First-principles data

Co₂Sn₃Te₃ in R3̄, (112̄0) facet, top layer half a plane of Te, then 2 Sn, from the bulk band edges
functional: r²SCAN
conduction band minimum below the vacuum level: 4.14 eV

pyrochlore-type scandium pyrosilicate, Va(O) defect, at (0.43, 0.12, 0.12), Wyckoff 48f
functional: DD-RSH-CAM
remark: further charges may be stable
(2+/+) double donor level above the valence band: 5.08 eV
(2+/+) double donor level below the conduction band: 2.17 eV
(+/0) donor level above the valence band: 5.11 eV
(+/0) donor level below the conduction band: 2.14 eV

SnNb₃S₆ in P6₃22, (0001) facet, top layer half a plane of Sn, then 3 S
functional: r²SCAN
surface formation energy: 0.18 J/m2

Sc₃In₃ZrSe₈ in R3̄m, Tm(In) defect
functional: r2SCAN+rVV10 with HSE06 band edges
remark: further charges may be stable; 4f levels left out
(2+/+) double donor level above the valence band: 0.12 eV
(2+/+) double donor level below the conduction band: 0.17 eV

D023 hafnium trialuminide in I4/mmm, (114) facet, top layer HfAl₃, then HfAl₃
functional: r²SCAN
surface formation energy: 1.49 J/m2

Ba₄In₂Te₂S₅ in P4/mbm, (100) facet, top layer Te, then BaS₂, from the bulk band edges
functional: r2SCAN+rVV10
IP: 5.09 eV

SnO2, Cl migration by the vacancy mechanism, rutile, on O's site, paired with a vacancy of O, charge +1
functional: RPA+ on HSE06's orbitals
remark: The lowest form has the vacancy as far from the guest as the definition allows, so they may repel, and be kept together only by the definition; HSE06's own value at that k-point differs by 0.68 eV from that with the cell's usual sampling, so the defect's levels disperse or its state differs; this method missed its lab check
migration energy along the [0 0 1] direction: 3.71 eV

BaCoN3 in C2/m, (010) surface, ending in BaCoN3 over BaCoN3
functional: r²SCAN
calculated E_gap at the surface: 0.38 eV